Simulation summary

Calculations on substitutional As on the Si site at the C core of the basal 30° Shockley partial dislocation in SiC [P63mc, #186] (4H polytype, Burgers vector 1/3⟨1-100⟩, line along ⟨11-20⟩, glide plane (0001), core structure: glide set, with its core atoms paired along the line, one defect per 12.3 Å of line) with dielectric-dependent r2SCAN hybrid on r2SCAN geometries (remark: the same calculation in r2SCAN missed its lab check in Si) yield a binding energy to the dislocation (positive if they attract, charge +1) of 0.22 eV.